First-principles data

## Cs4Rb4ZnHgBi4 in C2/m, #12
WC results
remark: doubtful
reciprocal of the direction-averaged inverse hole effective mass: 1.172 m_e

## BaSrGa4O8 in P1
PBEsol results
reciprocal of the direction-averaged inverse hole effective mass: 1.294 m_e

## NbS2H in R3m, #160
r2SCAN+D3(BJ) results
reciprocal of the direction-averaged inverse hole effective mass: 0.909 m_e

## Mg2ZnO3 in I4/mmm, #139, +1% (100) biaxial strain, out-of-plane dimension fixed
mBJ results
remark: doubtful
reciprocal of the direction-averaged inverse hole effective mass: 1.001 m_e

## Mg2HgZn2Te5 in R3m, #160
PBEsol results
reciprocal of the direction-averaged inverse hole effective mass: 0.185 m_e

## Zn3Al3Si2TaO14 in P321, #150
PBEsol results
remark: doubtful
reciprocal of the direction-averaged inverse hole effective mass: 6.470 m_e

## TiSiC2 in P63mc, #186
WC results
remark: doubtful
reciprocal of the direction-averaged inverse hole effective mass: 1.560 m_e

## tellurium dioxide in C2/c, #15, strained +3% in shear between [100] and [010]
rev-vdW-DF2 results
reciprocal of the direction-averaged inverse hole effective mass: 1.047 m_e
strain energy per atom: 0.894 meV/atom
tangential stress: 0.566 GPa

## scheelite-type zirconium germanate
GLLB-SC results
remark: doubtful
reciprocal of the direction-averaged inverse hole effective mass: 1.647 m_e

## Cu2HgSiTe3S in Pc, #7
r2SCAN results
reciprocal of the direction-averaged inverse hole effective mass: 0.263 m_e

## PbIn2O4 in Fd-3m, #227
BEEF-vdW results
reciprocal of the direction-averaged inverse hole effective mass: 1.495 m_e
Voigt–Reuss–Hill shear modulus: 25.00 GPa
Young's modulus E in the Hill approximation: 69.66 GPa
c11: 137.6 GPa
c12: 94.56 GPa

## β-cristobalite SiO2 in I-42d, -2.4% biaxial strain in the (100) plane
PBEsol results
remark: doubtful: two programs disagree under PBEsol
reciprocal of the direction-averaged inverse hole effective mass: 5.360 m_e

## SrCaTi4O10 in P1, #1, -3% biaxial strain parallel to (100)
WC results
remark: doubtful
reciprocal of the direction-averaged inverse hole effective mass: 3.106 m_e

## CsPbCO3H in P-6m2, #187, at 3 GPa
PBEsol results
reciprocal of the direction-averaged inverse hole effective mass: 0.130 m_e

## Zr3TiS8 in R-3m, #166
rev-vdW-DF2 results
reciprocal of the direction-averaged inverse hole effective mass: 0.688 m_e

## Mg2Zn2SiGeO8 in Cm, #8
PBEsol results
remark: doubtful
reciprocal of the direction-averaged inverse hole effective mass: 3.268 m_e

## Al2Ti2O7 in C2/c, #15
PBEsol results
remark: doubtful
reciprocal of the direction-averaged inverse hole effective mass: 2.803 m_e

## Na2InNiF8 in P2/m
r2SCAN+rVV10 results
remark: doubtful
reciprocal of the direction-averaged inverse hole effective mass: 5.817 m_e

## LaAlF6 in Fm-3m, #225
PBEsol results
remark: doubtful
reciprocal of the direction-averaged inverse hole effective mass: 5.621 m_e

## cadmium orthostannate in C2/m, #12
PBEsol results
reciprocal of the direction-averaged inverse hole effective mass: 1.411 m_e

## AgAlGeO4 in I-4, +1.2% biaxial strain in the (001) plane
r2SCAN results
remark: doubtful
reciprocal of the direction-averaged inverse hole effective mass: 4.986 m_e

## carbon diselenide in Cmce, #64, at 3 GPa
HLE16 results
reciprocal of the direction-averaged inverse hole effective mass: 0.754 m_e

## Zn8SSe2Te5 in Pmm2, #25
PBEsol results
reciprocal of the direction-averaged inverse hole effective mass: 0.234 m_e

## silver tantalate in C2/m, #12, at 1.5 GPa
r2SCAN-L results
reciprocal of the direction-averaged inverse hole effective mass: 1.395 m_e